DFT results

DFT-r2SCAN gives an O vacancy (charge +2) in amorphous multicomponent oxide with In, Ga and Zn cations in a mole ratio of 5:1:6 (remark: not checked against measurements; a learned potential made the glass; with the core hole its sign may differ; some sites aren't minima in HSE06; some sites include a lasting rearrangement of the glass) a 1σ scatter in the initial-state O 1s XPS binding-energy shift among 28 sites, each averaged over the O within 4 Å of the defect, relative to the same atoms without it of 0.15 eV.

r2SCAN ΔSCF on r2SCAN+rVV10 geometries gives an O atom (bonded to S, and to Hf of the surface) of intact adsorbed SO2 on OH-terminated amorphous HfO2 (6.7 OH nm⁻²) (adsorption density 0.84 nm⁻²) (remark: its lab check passed, but had no case like this; one small patch, and a learned potential made the glass) a binding energy E_b of the oxygen 1s level with respect to the vacuum level of the surface without adsorbates (calibrated to one measured line) of 535.65 eV, an O 1s core-level shift with respect to the substrate line of 1.30 eV, an initial-state part of BE(O 1s) − BE(substrate O 1s) of 0.55 eV and a final-state component of the O 1s CLS (referenced to the substrate line) of 0.75 eV.

PBEsol on HSE06 geometries predicts that a complex of a silicon-on-nitrogen antisite and a silicon-on-nitrogen antisite in β-trisilicon tetranitride (charge -1, spin 1/2, on the N site with 3 Si at a mean 1.73 Å and the N site with 3 Si at a mean 1.73 Å, about C1 symmetry, nucleus: Si with 4 Si at 2.17 to 2.25 Å, part of the defect, 2.17 Å from the atom with the most spin) (remark: this charge is never the stable one) has a Voronoi spin population of the atom of 0.036 electrons.

RPBE ΔSCF on r2SCAN+rVV10 geometries gives a surface Ti atom (bonded to 5 N, and to O of the adsorbate; 0.2 Å above the adsorbate-free surface's top heavy atom) beside the adsorbed product of the step MeOH → OMe* + H* (MeOH dissociates at a bond to H) on TiN(100) (clean surface) (adsorption density 0.86 nm⁻²) (remark: its lab check passed, but had no case like this; the program warned about the relaxation's electronic state; the product may have lower forms) a Ti 2p3/2 core-level shift with respect to the substrate line of 0.77 eV.

PBEsol on HSE06 geometries predicts that a complex of a chlorine-on-oxygen substitution and a zirconium-on-aluminum substitution in alpha-aluminum(III) oxide (charge +1, spin 1/2, about C1 symmetry, nucleus: Al with 5 O at 1.77 to 2.03 Å and 1 Cl at 2.13 Å, 4.09 Å from the atom with the most spin) (remark: the isotropic part lacks core polarization) has an a_iso(²⁷Al) of 50.2 MHz and a ²⁷Al anisotropic hyperfine constant b (A∥ = a + 2b) of 2.27 MHz.

rev-vdW-DF2 gives a single cobalt solute atom on a substitutional site 0.7 Å below the (10-10) surface of ruthenium (remark: this method missed its lab check on pure metals; its moment differs between functionals, so its structure may too; reference state: its moment differs between functionals, so its structure may too; reference state: a lower magnetic state may have been missed) a segregation energy ΔE_seg referenced to a like site 4.6 Å beneath the surface (negative values favour this site) of -0.18 eV.

r2SCAN on HSE06 geometries gives a complex of a zirconium-on-silicon substitution and a zirconium-on-silicon substitution in α-quartz silicon(IV) oxide in No. 154 (charge +1, spin 1/2, about C1 symmetry, nucleus: O with 1 Si at 1.62 Å and 1 Zr at 1.90 Å, 2.51 Å from the atom with the most spin) a ¹⁷O quadrupole coupling constant of -2.38 MHz and a Voronoi spin population of the atom of 0.052 electrons.

DFT-r2SCAN gives a hydrogen interstitial in Ta4N5 (tantalum nitride) in No. 87 (another low-energy configuration, H with 1 neighboring N, 1.22 Å from the closest N site of the perfect crystal) an energy quantum of the softest of the three localised hydrogen vibrations with the host held fixed of 117 meV, an intermediate ħω of the three localized H modes in a rigid host lattice of 117 meV and a highest H vibrational frequency ħω in the rigid-lattice approximation of 393 meV.